DFT results

* Al2Co3Sc (P-3m1): r²SCAN mean energy of a set of vacancies 1.17 eV
* AlNi2Sc (Fm-3m): r²SCAN mean energy of a set of vacancies 0.66 eV
* Hf3Ni4Ge2Si2 (Immm): r²SCAN mean energy of a set of vacancies 1.73 eV
* LaZn2Al2 (I4/mmm): r²SCAN mean energy of a set of vacancies 1.86 eV
* AlFePa (C2/m): r²SCAN mean energy of a set of vacancies 2.19 eV
* FeRh5Al4 (P4/mmm): r²SCAN mean energy of a set of vacancies 1.09 eV
* AlFeTb (Amm2): r²SCAN mean energy of a set of vacancies 1.86 eV
* Ba6Ca7 (C2/m): r²SCAN mean energy of a set of vacancies 0.83 eV